Compound	Space group	Functional	Remark	Result
K4NaLiP2	C2/m	GGA-PBEsol	-	directional harmonic mean hole mass ⟨1/mh*⟩⁻¹ 1.001 m_e
RuAg2O2F4	C2/m	HSE	-	theoretical bandgap energy 1.92 eV
CmPd3	Pm-3m	r2SCAN+SOC	not the ground state	electronic DOS in a window of about ±0.2 eV centered on the Fermi energy 0.352 states/eV per atom; maximum atom-resolved spin moment 6.576 Bohr magnetons; largest magnitude of the atomic orbital moment μL 0.214 Bohr magnetons
MgIn8	I4/mmm	r2SCAN+SOC	-	average volume per atom 25.5 A^3/atom